First-principles data

With CCSD(T)//ωB97X-D3(BJ), we obtain for the gas-phase dissociative electron attachment e⁻ + Htriaz → (CH3)2CHNNNH⁻ + iPr (parent molecule: 1,3-diisopropyltriazene) (remark: not checked against measurements) a 0 K thermochemical threshold energy of 1.39 eV.
With CCSD(T)//ωB97X-D3(BJ), we obtain for the gas-phase dissociative ionization e⁻ + WMe6 → WMe5⁺ + CH3 + 2 e⁻ (remark: not checked against measurements) a 0 K thermochemical threshold energy of 8.19 eV.
With PBE0-D3(BJ)//ωB97X-D3(BJ), we obtain for the gas-phase dissociative electron attachment e⁻ + AsMe2(OiPr) → AsMe(OiPr)⁻ + CH3 (remark: not checked against measurements) a 0 K thermochemical threshold energy of 1.94 eV.
With PBE0-D3(BJ)//ωB97X-D3(BJ), we obtain for the gas-phase dissociative ionization e⁻ + PMe2(OiPr) → PMe(OiPr)⁺ + CH3 + 2 e⁻ (remark: not checked against measurements) a 0 K thermochemical threshold energy of 9.91 eV.